Computed values

the aqueous cleavage of the Si-O bond of Si(OSiH3)2(CH3)-OSiH3 (a cluster model of a low-k organosilicate) by HF with HCl, 3 further explicit waters, etchant at 1 mol/L, its parts already together, associative path / ωB97M-V/C-PCM//B3LYP-D4 (remark: this method missed its lab check) / activation free energy at 25 °C (largest rise from the reactants or any earlier minimum) 84.2 kJ/mol / log10 of the per-bond transition state theory rate in s⁻¹ at 25 °C with 1 M preformed etchant complex -2.0
unsupported (101) nanosheet comprising 6 cationic layers of t-HfO$_{2}$ (P42/nmc), indexed on a 3.6 × 3.6 × 5.2 Å cell, bare, doped with 2 Lu for Hf and 1 O vacancy per 45 Å² cell, dopants in the second cation layer / r2SCAN+rVV10 (remark: not checked against measurements; the doped film is only metastable; the k-mesh can miss a band edge; 4f levels left out) / IE (dopant-side face) 6.14 eV / VBM depth below the far-side vacuum level 7.16 eV / electron affinity (EA) at the face closest to the dopants 1.82 eV / electron affinity χ on the far side of the film 2.84 eV / calculated energy gap (counting any surface states) 4.3 eV